Computed values

1. cubic diamond (C), substitutional Hg impurity, charge -1, spin 1/2, about C3v symmetry, nucleus: C with 4 C at 1.52 to 1.55 Å, 5.39 Å from the atom with the most spin, mean of 3 alike: PBEsol on HSE06 geometries (remark: a mean over unlike nuclei or directions) isotropic ¹³C hyperfine coupling constant 13.1 MHz, dipolar part of the ¹³C hyperfine interaction, (A∥ − A_iso)/2 1.56 MHz, N↑ − N↓ in the atom's Voronoi cell 0.012 electrons
2. 4H-SiC, P–F defect pair (P_C–F_C), 4H polytype, charge +1, spin 1/2, on the quasi-cubic site of C and the quasi-cubic site of C, about C1 symmetry, nucleus: C with 4 Si at 1.87 to 1.89 Å, 4.98 Å from the atom with the most spin: r²SCAN on HSE06 geometries (remark: in a test radical the isotropic part was over 25% off the all-electron value) isotropic ¹³C hyperfine coupling constant 31.0 MHz, dipolar part of the ¹³C hyperfine interaction, (A∥ − A_iso)/2 2.53 MHz